* BaScAuTe3 (P21/m), (001) surface, 9.6 Å film: HSE06 calculated E_gap 1.4 eV
* Al4PN3 (Pm-3m, no. 221): LAK volume 10 Å3/atom
* MnRh5Se8 (I-4m2, no. 119), neutral vacancy on the rhodium sublattice (6-fold site), supercell of 28 atoms: PBEsol+DMFT maximum long-time d-shell magnetic moment in the paramagnetic phase 3.895 μB, largest instantaneous d-shell magnetic moment 4.023 μB
* MgAuCu2 (I4/mmm, no. 139), (100) surface, 7.7 Å slab: HSEsol+SOC (remark: doubtful: it includes the strain energy of another functional's geometry) E_surf 1.3 J/m^2
* Ti3Mo2Al (P4/mmm): PET-OMat-S (machine-learned potential) lowest zone-centre optic mode frequency (negative when imaginary) 64.81 1/cm
* Hf3Ti2Ge3 (P63/mcm), Pb substituting for Ge, 1 in 12: r²SCAN substitutional energy 2.1 eV
* PdRuF6 (R-3): HSE06 maximum spin magnetic moment on a single atom 1.609 μB
* Sn5Te7 (P-3m1, no. 164), substitutional antimony impurity at the tin site (site 2 of 3), site fraction 1/15: SCAN+rVV10 density of electronic states g(E) within roughly 0.4 eV on either side of the Fermi level 0.488 states/eV per atom
* NbRu3, slab cut parallel to the (0001) plane, ~9 Å thick, outermost Ru replaced by Pt: GGA-PBEsol average nearest-neighbor distance ⟨d_NN⟩ 2.650 angstrom, geometric thickness (center to center of the outermost atoms) 6.630 angstrom, distance from a substituted site to the nearest host atom in the film 2.739 angstrom
* Pd2Co2Ni2Ge3 (Amm2, no. 38): GGA-PBEsol ΔH_f -0.3 eV atom⁻¹
* MgCd5Te6 (P2, no. 3), substitutional bismuth impurity at the cadmium site (site 3 of 3), site fraction 1/10: LDA (remark: doubtful: it includes the strain energy of another functional's geometry) substitutional energy 1.8 eV
* InGa2B2N5 (P1, no. 1): vdW-DF-cx (remark: doubtful: it includes the strain energy of another functional's geometry) mixing energy relative to InGa4N5 and InB4N5 in the Cm structure 87.29 meV/atom